{"compound": "chalcopyrite NaPN2", "space_group": "I-42d", "method": "r²SCAN", "distance to the next valence band [eV]": 0.00}
{"compound": "Rb2ScInTe4", "space_group": "I-42m", "method": "r2SCAN+rVV10", "distance to the next valence band [eV]": 0.25}
{"compound": "K3LiSiO4", "space_group": "P21/c", "method": "r²SCAN", "distance to the next valence band [eV]": 0.00}
{"compound": "C11H15N3OS", "space_group": "P-1", "method": "r2SCAN+rVV10", "distance to the next valence band [eV]": 0.03}
{"compound": "K3Sr2SbO6", "space_group": "C2/m", "method": "r²SCAN", "distance to the next valence band [eV]": 0.03}
{"compound": "Na4SrSb2", "space_group": "R-3m", "method": "r2SCAN+rVV10", "distance to the next valence band [eV]": 0.05}
{"compound": "Rb2HfI2Cl4", "space_group": "I4/mmm", "method": "r2SCAN+rVV10", "distance to the next valence band [eV]": 0.00}
{"compound": "Rb3OsH7", "space_group": "Fmm2", "method": "r²SCAN", "distance to the next valence band [eV]": 0.00}
{"compound": "CuAlSiSe4", "space_group": "I-4", "method": "r²SCAN", "distance to the next valence band [eV]": 0.00}
{"compound": "LiScTiO4", "space_group": "Imma", "method": "r²SCAN", "distance to the next valence band [eV]": 0.04}
{"compound": "Cs2GeTe4", "space_group": "Pnma", "method": "r2SCAN+rVV10", "distance to the next valence band [eV]": 0.00}
{"compound": "C5H6N4", "space_group": "P-1", "method": "r2SCAN+rVV10", "distance to the next valence band [eV]": 0.00}
{"compound": "Cs4PCl", "space_group": "R-3m", "method": "r2SCAN+rVV10", "distance to the next valence band [eV]": 0.11}
{"compound": "RaYCuSe3", "space_group": "Cmcm", "method": "r2SCAN+rVV10", "distance to the next valence band [eV]": 0.03}
{"compound": "C6H2O2Br4", "space_group": "P21/c", "method": "r2SCAN+rVV10", "distance to the next valence band [eV]": 0.00}
{"compound": "BaGa4Sb2O12", "space_group": "I4/m", "method": "r²SCAN", "distance to the next valence band [eV]": 0.12}
{"compound": "KBeP", "space_group": "C2/m", "method": "r²SCAN", "distance to the next valence band [eV]": 0.16}
{"compound": "Cs4RbReO6", "space_group": "C2/m", "method": "r²SCAN", "distance to the next valence band [eV]": 0.02}
{"compound": "Rb2PbZnCl6", "space_group": "R-3", "method": "r2SCAN+rVV10", "distance to the next valence band [eV]": 0.88}
{"compound": "C13H8Cl2N6O2", "space_group": "P-1", "method": "r2SCAN+rVV10", "distance to the next valence band [eV]": 0.05}
{"compound": "Zn2OS", "space_group": "I-42d", "method": "r²SCAN", "distance to the next valence band [eV]": 0.13}
{"compound": "C3H4LiN7O", "space_group": "P-1", "method": "r2SCAN+rVV10", "distance to the next valence band [eV]": 0.00}
{"compound": "TlSnIF2", "space_group": "P21/m", "method": "r2SCAN+rVV10", "distance to the next valence band [eV]": 0.33}
{"compound": "KNd2NbO6", "space_group": "C2/m", "method": "r²SCAN", "distance to the next valence band [eV]": 0.07}
{"compound": "RbCaH2F", "space_group": "P4/mmm", "method": "r²SCAN", "distance to the next valence band [eV]": 0.00}
{"compound": "Na3AlSb2", "space_group": "Ibam", "method": "r2SCAN+rVV10", "distance to the next valence band [eV]": 0.00}
{"compound": "AuAsOSe", "space_group": "P21", "method": "r²SCAN", "distance to the next valence band [eV]": 0.40}
{"compound": "K2NaInCl4", "space_group": "P2/m", "method": "r2SCAN+rVV10", "distance to the next valence band [eV]": 2.06}
{"compound": "CeZnN2", "space_group": "R-3m", "method": "r²SCAN", "distance to the next valence band [eV]": 0.06}
{"compound": "Pa2N3Cl", "space_group": "C2/m", "method": "r2SCAN+rVV10", "distance to the next valence band [eV]": 0.00}
{"compound": "Sr4SbBr5", "space_group": "Immm", "method": "r2SCAN+rVV10", "distance to the next valence band [eV]": 0.21}
{"compound": "Rb6AuBr3Cl2", "space_group": "C2/m", "method": "r2SCAN+rVV10", "distance to the next valence band [eV]": 0.88}